Computed values

Calculations on the (110) surface of B2 MgAu (11.5 Å slab) with PBE yield a density of states within about 0.2 eV of the Fermi level of 0.348 states/eV per atom. Calculations on the (11-20) surface of hexagonal NbMoN2 (P-6m2) (5.8 Å slab) with r2SCAN yield a density of states within about 0.2 eV of the Fermi level of 0.640 states/eV per atom. With PBE, we obtain for the (010) surface of orthorhombic Co2PAs (Pmn2_1) (10.4 Å slab) a density of states within about 0.2 eV of the Fermi level of 0.697 states/eV per atom. With PBEsol, we obtain for the (11-20) surface of rhombohedral NiCu3 (R-3m) (3.7 Å slab) a density of states within about 0.2 eV of the Fermi level of 0.604 states/eV per atom, a spin polarisation near the Fermi level of -36.03 % and a largest spin moment on one atom of 0.531 μB. Calculations on orthorhombic CoCuAl2 (Pmn2_1) with PBE yield a density of states within about 0.2 eV of the Fermi level of 0.464 states/eV per atom. With revPBE, we obtain for orthorhombic HfTiN (Cmmm) a density of states within about 0.2 eV of the Fermi level of 0.444 states/eV per atom. Calculations on the (100) surface of orthorhombic Pd2InSb (Pmn2_1) (5.9 Å slab) with PBEsol yield a density of states within about 0.2 eV of the Fermi level of 0.557 states/eV per atom. Calculations on monoclinic Au3CuSn4 (C2/m) with PBEsol yield a density of states within about 0.2 eV of the Fermi level of 0.328 states/eV per atom. With PBE, we obtain for rhombohedral RhCo (R-3m) a density of states within about 0.2 eV of the Fermi level of 1.410 states/eV per atom, a mean Fermi velocity of 3.524 10⁵ m/s, a spin polarisation near the Fermi level of -38.58 % and a largest spin moment on one atom of 1.998 μB. With PBEsol+D3(BJ), we obtain for a freestanding sheet of monoclinic Sn2SSe2Te (Pm) (2 ML) a density of states within about 0.2 eV of the Fermi level of 0.112 states/eV per atom. Calculations on the (101) surface of tetragonal Cu2TlTe2 (I4/mmm) (7.8 Å slab) with r2SCAN yield a density of states within about 0.2 eV of the Fermi level of 0.389 states/eV per atom. Calculations on the (11-20) surface of hexagonal CrNbC2 (P-6m2) (4.4 Å slab) with r2SCAN (remark: doubtful) yield a density of states within about 0.2 eV of the Fermi level of 1.076 states/eV per atom. With PBE+D3(BJ), we obtain for the (0001) surface of hexagonal close-packed Zn (14.8 Å slab) a density of states within about 0.2 eV of the Fermi level of 0.197 states/eV per atom. In experiments on Mn0.50Zn0.50 (alloy, β1, CsCl type, Pm-3m), the ordered moment is 3.4 μB (for Mn, canted, total Mn moment, neutron diffraction). With PBEsol, we obtain for cubic MnZn (Pm-3m) a density of states within about 0.2 eV of the Fermi level of 0.511 states/eV per atom, a mean Fermi velocity of 3.078 10⁵ m/s, a spin polarisation near the Fermi level of -49.77 % and a largest spin moment on one atom of 2.798 μB. Calculations on the (110) surface of CoFe (Pm-3m) (7.8 Å film) with revPBE yield a density of states within about 0.2 eV of the Fermi level of 0.727 states/eV per atom, a spin polarisation near the Fermi level of -56.34 % and a largest spin moment on one atom of 2.744 μB. Calculations on SnGeSe4 (P2/m) with LDA (remark: doubtful) yield a density of states within about 0.2 eV of the Fermi level of 0.188 states/eV per atom.